Simulation summary

When Cl at the (10-11)[1-210] symmetric tilt grain boundary in hcp Ru (one solute atom per 0.66 nm²) is calculated with DFT (PBEsol) (remark: only its sign in r2SCAN was checked against measurements), the Rice-Wang change in the work of separation per solute atom (negative if embrittling) (solute at its most stable site on either fracture surface) is -5.60 eV.
We ran DFT (PBEsol) on Sb substituting for Si at the coincidence interface of B20 CoSi(001) with Ta-terminated WC-type TaN(0001) (1 solute per 1.54 nm², 8:21 surface unit cell match, twist angle 0°, TaN strain -0.5% and -1.5%) (remark: the same calculation in r2SCAN missed its lab check; an idealized interface, with no sites tried inside the TaN; the interface was relaxed in a higher electronic state; the conductor would break within itself first) and found that its Rice-Wang change in the work of separation per solute atom (negative if embrittling) (solute on the CoSi fracture surface) is -1.70 eV.
When O at the Σ13 (320) symmetric tilt grain boundary about [001] in fcc Cu (A = 0.69 nm² per solute) is calculated with r2SCAN meta-GGA (remark: only its sign was checked against measurements), the Rice-Wang change in the work of separation per solute atom (negative if embrittling) (solute at its most stable site on either fracture surface) is -1.02 eV and the change in the work of separation per area (solute at its most stable site on either fracture surface) is -0.24 J/m².
When Si solute atom at a CSL interface of Mo(110) and Ru(0001) (1.05 nm² of interface per solute atom, supercell with 15:16 surface cells, rotation angle 24.7°, in-plane strains in Ru of 3% and 0.9%) is calculated with r2SCAN meta-GGA (remark: this method missed its lab check; an idealized interface, with no sites tried inside the Ru), the Rice-Wang change in the work of separation per solute atom (negative if embrittling) (solute on the Mo fracture surface) is -0.59 eV and the change in the work of separation per area (solute on the Mo fracture surface) is -0.09 J/m².
When W segregated at the Σ5 (210)[001] symmetric tilt grain boundary in bcc Mo (A = 0.89 nm² per solute) is calculated with r2SCAN meta-GGA (remark: only its sign was checked against measurements), the Rice-Wang change in the work of separation per solute atom (negative if embrittling) (solute at its most stable site on either fracture surface) is 0.01 eV and the change in the work of separation per area (solute at its most stable site on either fracture surface) is 0.00 J/m².
We ran r2SCAN meta-GGA on substitutional P on Si sites at the (011) twin boundary of MnP-type NiSi (A = 0.66 nm² per solute) (remark: not checked against measurements) and found that its Rice-Wang change in the work of separation per solute atom (negative if embrittling) (solute at its most stable site on either fracture surface) is -0.71 eV, its change in the work of separation per area (solute at its most stable site on either fracture surface) is -0.17 J/m² and its free-surface segregation energy from a substitutional site in bulk NiSi (negative if bound) (solute at its most stable site on either fracture surface) is -0.82 eV.
We ran r2SCAN meta-GGA on Si substituting for Al at the Σ5 (210)[001] symmetric tilt grain boundary in L1_2-Al3Sc (A = 1.12 nm² per solute) (remark: not checked against measurements) and found that its Rice-Wang change in the work of separation per solute atom (negative if embrittling) (solute left where the cleavage finds it) is -0.02 eV, its change in the work of separation per area (solute left where the cleavage finds it) is 0.00 J/m² and its free-surface segregation energy from a substitutional site in bulk Al3Sc (negative if bound) (solute left where the cleavage finds it) is -0.55 eV.
When W substituting for Al at the Σ3 (112)[1-10] symmetric tilt grain boundary in CsCl-type IrAl (one solute atom per 0.88 nm²) is calculated with RPBE (remark: not checked against measurements), the Rice-Wang change in the work of separation per solute atom (negative if embrittling) (solute at its most stable site on either fracture surface) is -1.01 eV.